Calculated properties

GaZnON (space group Pca2_1), (110)-oriented surface, top layer GaN, then ZnO, from the bulk band edges; HSE06 hybrid DFT; ionization potential 6.64 eV
rhombohedral Ni3C, (10-10)-oriented surface, top layer Ni3C, then Ni3C; r2SCAN meta-GGA; work function 4.81 eV
CuGa0.233Rh0.767O2 (space group R-3m), random alloy; r2SCAN meta-GGA; energy of formation -0.97 eV per atom
B2 AgSc (space group Pm-3m), (100)-oriented surface, top layer Sc, then Ag and, on the other side, top layer Ag, then Sc; r2SCAN meta-GGA; mean surface energy 1.44 J/m²; mean tensile surface stress averaged over directions 1.3 N/m
beta-LaSc3B4O12, (11-23)-oriented surface, top layer O, then a half-occupied layer of O, La, a half-occupied layer of B, a half-occupied layer of O, a half-occupied layer of O, BO, a half-occupied layer of Sc and O, from the bulk band edges; r2SCAN meta-GGA; electron affinity 1.79 eV
ZnMgCuF6 (space group P4_2nm), (100)-oriented surface, top layer 3 F, then CuMgZn, from the bulk band edges; r2SCAN meta-GGA; electron affinity 6.17 eV
NpAsSe (space group P21/m), (001) surface, ending in Se over Np; r2SCAN meta-GGA; work function 5.00 eV
Rh4Mg4Ca5 (space group I4/m), (110)-oriented surface, top layer a half-occupied layer of Ca, then Ca and Rh; r2SCAN meta-GGA; tensile surface stress averaged over directions 0.9 N/m
GaPdLa (space group Pnma), (001)-oriented surface, top layer Ga, then Pd; r2SCAN meta-GGA; outer atoms move out from slab middle (Ga) -0.13 Å
Cu2Zn0.5Mn0.5SiSe4 (space group Pmn2_1), random alloy; r2SCAN meta-GGA; volume 21.4 Å³ per atom
Sr3B2S6 (space group C2/c), substitutional Cl impurity at the S site, site 8f at 0.22 0.31 0.78; r²SCAN with HSE06 band edges; zero phonon line (hole capture at charge 0) 2.20 eV; relaxation energy (hole capture at charge 0) 1.07 eV; mean phonon energy (hole capture at charge 0) 50 meV; lower bound on the Huang Rhys factor (hole capture at charge 0) 21.2; classical barrier to nonradiative capture (hole capture at charge 0) 0.30 eV; emission peak if radiative (hole capture at charge 0) 1.13 eV
Al2Se3 (space group Cc), substitutional O impurity at the Se site, site 4a at 0.14 0.42 0.36, in the growth that favours it most; r²SCAN+rVV10 with HSE06 band edges (remark: further charges may be stable); formation energy with Fermi level in mid gap 0.84 eV
monoclinic HfO2 (space group P2_1/c), complex formed by the O vacancy and a substitutional Nb impurity at the Hf site; r2SCAN meta-GGA; lowest energy found relative to the nearest pair (charge +3, 4.87 Å apart) -0.09 eV; lowest energy found relative to the nearest pair (charge +3, 4.98 Å apart) -0.08 eV
wurtzite GaN (space group P63mc), Ca on Ga's site next to interstitial H; HSE06 hybrid DFT (remark: shallow levels aren't counted); highest stable charge 1 e; lowest stable charge 0 e
Ag2GeS3 (space group Cmc2_1), S on the Ge site; r²SCAN with HSE06 band edges (remark: further charges may be stable); emission width at 300 K (hole capture at charge -1) 0.26 eV
AgPtF6 (space group P-1), (01-1) surface, ending in F over F and 2 F; r2SCAN meta-GGA; work function 8.30 eV
CaTe2O5 (space group P2_1/c), substitutional F impurity at the O site, site 4e at 0.48 0.61 0.09; r²SCAN with HSE06 band edges (remark: further charges may be stable); zero phonon line (hole capture at charge -1) 2.96 eV; relaxation energy (hole capture at charge -1) 1.16 eV; mean phonon energy (hole capture at charge -1) 47 meV; lower bound on the Huang Rhys factor (hole capture at charge -1) 24.6; classical barrier to nonradiative capture (hole capture at charge -1) 0.70 eV; emission peak if radiative (hole capture at charge -1) 1.80 eV
zinc-blende GaAs (space group F-43m), interstitial Ta; r²SCAN with HSE06 band edges; transition level above valence band (+2/+1) 0.80 eV; transition level below conduction band (+2/+1) 0.55 eV; transition level above valence band (+1/0) 1.18 eV; transition level below conduction band (+1/0) 0.18 eV
Ba3Bi4O12 (space group Im-3m), (310) surface, ending in half a plane of O over O and, on the other side, ending in half a plane of O over 2 O and Ba2Bi2O2; r2SCAN meta-GGA; mean surface energy 0.83 J/m²; mean tensile surface stress averaged over directions 0.8 N/m
beta-GaSe, Ga vacancy; HSE06 hybrid DFT (remark: further charges may be stable); transition level above valence band (0/-1) 0.06 eV; transition level below conduction band (0/-1) 1.82 eV; transition level above valence band (-1/-3) 1.86 eV; transition level below conduction band (-1/-3) 0.02 eV
alpha-Al2O3 (space group R-3c), C on Al's site next to Cl on O's site; r2SCAN meta-GGA (remark: C_Al–Cl_O can rearrange into a lower defect); transition level above valence band (+2/+1) 3.09 eV; transition level above valence band (+1/0) 3.85 eV
MgSr2BaSi2O8 (space group P-3m1), substitutional Al impurity at the Si site, in the growth that favours it most; r²SCAN with HSE06 band edges; formation energy with Fermi level at valence band top (charge +2) 1.69 eV; formation energy with Fermi level at valence band top (charge +1) 1.66 eV; formation energy with Fermi level at valence band top (charge 0) 1.74 eV; formation energy with Fermi level at valence band top (charge -1) 2.91 eV
monoclinic RbTaO3 (space group C2/m), self-trapped electron; r2SCAN meta-GGA; trapping energy 0.36 eV; level below conduction band 1.19 eV; distortion energy 0.83 eV
V2CaO4 (space group C222_1), (130)-oriented surface, top layer CaO, then 2 O; r²SCAN+U; surface energy 1.11 J/m²